Simulation summary

With DFT (r2SCAN), we obtain for Ag substituting for Mg (site 2 of 2) in Mg2Zn3SSe4 in R3m (1 in 8) (remark: doubtful: the moment doesn't fit the electron count, so bands are partly filled on this k-mesh) a net magnetic moment of the simulation cell (spin only) of 0.778 μB and a maximum atom-resolved spin moment of 0.148 μB.

With DFT-PBEsol, we obtain for S substituting for Br in Cs₂NpBr₆ in Fm3̄m (1-in-24 replacement) (remark: not the ground state) a net magnetic moment of the simulation cell (spin only) of 11 μB and a maximum atom-resolved spin moment of 2.978 μB.

With DFT (r2SCAN), we obtain for P substituting for Ge in spinel nickel orthogermanate (1-in-8 replacement) a net magnetic moment of the simulation cell (spin only) of 31.07 μB and a maximum atom-resolved spin moment of 1.663 μB.

With DFT (LDA), we obtain for Tl substituting for Hg in HgGaAlS₃Se in P1 (1-in-5 replacement) (remark: doubtful) a net magnetic moment of the simulation cell (spin only) of 0.303 μB and a maximum atom-resolved spin moment of 0.046 μB.

With DFT (r2SCAN), we obtain for Au substituting for Ge (site 2 of 3) in calcium metagermanate wollastonite in P1̄ (1-in-6 replacement) a net magnetic moment of the simulation cell (spin only) of 1 μB and a maximum atom-resolved spin moment of 0.493 μB.

Calculations on As substituting for Se (next to 2 Bi, 3 In and 1 La) in LaIn₂BiSe₄ in P2/m (1-in-16 replacement) with hybrid DFT (HSE06) (remark: doubtful) yield a net magnetic moment of the simulation cell (spin only) of 0.000 μB and a maximum atom-resolved spin moment of 0.000 μB.

Calculations on a neutral Mo vacancy (site 4 of 4) in Mo4SSe5Te2 in P3m1 (36-atom cell) with SCAN+rVV10 (remark: doubtful) yield a net magnetic moment of the simulation cell (spin only) of 0.256 μB and a maximum atom-resolved spin moment of 0.041 μB.

Calculations on Pd substituting for Si (site 2 of 2) in SiO2 in P21 (1 in 16) with DFT (r2SCAN) yield a net magnetic moment of the simulation cell (spin only) of 2 μB and a maximum atom-resolved spin moment of 0.855 μB.

Calculations on Co17Sb in P-6m2 (far pair) with DFT (r2SCAN) (remark: doubtful) yield a net magnetic moment of the simulation cell (spin only) of 59.35 μB.

Calculations on a neutral Al vacancy (site 5 of 8) in Al8PAs5Sb2 in Cm (32-atom cell) with DFT-PBEsol (remark: doubtful) yield a net magnetic moment of the simulation cell (spin only) of 0.355 μB and a maximum atom-resolved spin moment of 0.043 μB.

With DFT (r2SCAN), we obtain for Bi substituting for Te in Mo2SSe2Te in P3m1 (1 in 4) (remark: doubtful: the moment doesn't fit the electron count, so bands are partly filled on this k-mesh) a net magnetic moment of the simulation cell (spin only) of 0.748 μB and a maximum atom-resolved spin moment of 0.128 μB.

Calculations on Bi substituting for Mn in Cs2MnSnTe4 in P-1 (1 in 4) with r²SCAN+rVV10 yield a net magnetic moment of the simulation cell (spin only) of 14 μB and a maximum atom-resolved spin moment of 4.522 μB.